Simulation summary

At the DFT-HSE06 level, the Co-Cu compound CoCu2 (space group P2/m) (remark: doubtful: it includes the strain energy of another functional's geometry) shows a formation energy of 0.0 eV per atom.
According to DFT-PBEsol, radium lutetium molybdenum oxide (Ra2LuMoO6) (space group Fm-3m) has a formation energy of -2.8 eV per atom.
At the vdW-DF-cx level, BaIrS2 (space group Cmcm) shows a formation energy of -1.3 eV per atom.
At the optB88-vdW level, Cu7Ag (space group P-6m2) shows a formation energy of 0.1 eV per atom.
According to r²SCAN+rVV10, CoPtIr2Ge2Si6 (space group Pm) has a formation energy of -0.4 eV per atom.
At the DFT-PBEsol level, yttrium zirconium oxide (Y4Zr3O12) (space group R-3) shows a formation energy of -3.6 eV per atom.
According to DFT-HSE06, CsRbPdH2 (space group Cmcm) has a formation energy of -0.3 eV per atom.
According to PET-OMat-S (machine-learned potential), potassium palladium nickel hydride (K2PdNiH6) (space group P-3m1) has a formation energy of -0.2 eV per atom.
According to MS0, yttrium molybdenum oxide (YMoO4) (space group I4_1/amd) (remark: doubtful: it includes the strain energy of another functional's geometry) has a formation energy of -2.8 eV per atom.
According to DFT-r2SCAN, SrSeO3 (space group P2_1/m) has a formation energy of -2.1 eV per atom. When SrSeO3 (phase not stated) is measured, the formation enthalpy is -250.4 kcal/mol, or -2.172 eV/atom (298 K).
At the r²SCAN-L level, the Pd-Al compound PdAl3 (space group Pnma) (remark: doubtful: it includes the strain energy of another functional's geometry) shows a formation energy of -0.4 eV per atom.
At the DFT-PBEsol level, La5As4S (space group I4/mmm) shows a formation energy of -1.7 eV per atom.
According to DFT-PBEsol, niobium tungsten germanide (Nb4WGe3) (space group I4/mcm) has a formation energy of -0.5 eV per atom.
According to DFT-HSE06, magnesium hafnium sulfide (MgHf2S4) (space group C2/m) (remark: doubtful: it includes the strain energy of another functional's geometry) has a formation energy of -1.6 eV per atom.
According to HSE06+D3(BJ), HfSbS4 (space group C2/m) (remark: doubtful: it includes the strain energy of another functional's geometry) has a formation energy of -1.0 eV per atom.
According to DFT-HSE06, palladium selenide (PdSe2) (space group Pa-3) has a formation energy of -0.3 eV per atom.